First-principles data

ordered CoSe0.375S1.625 (space group R3, rhombohedral) (transition: Curie) was studied in r2SCAN linear response, where its linear-response mean-field estimate of the Curie point equals 506 K, its Weiss temperature from linear-response exchange parameters equals 502 K, its width of the magnon spectrum calculated by linear response equals 366 meV and its linear-response spin-wave stiffness constant equals 1045 meV Å².
L12 Ni3Mn (transition: Curie) was studied in r2SCAN linear response, where its linear-response mean-field estimate of the Curie point equals 1801 K, its Weiss temperature from linear-response exchange parameters equals 1801 K and its width of the magnon spectrum calculated by linear response equals 242 meV.